Calculated properties

G₀W₀@r2SCAN predicts that Ba3Si2B6O16 [P-1] has a calculated fundamental band gap from G₀W₀ of 8.76 eV.
G₀W₀@r2SCAN gives TiBaN2 [P4/nmm] a calculated fundamental band gap from G₀W₀ of 1.87 eV.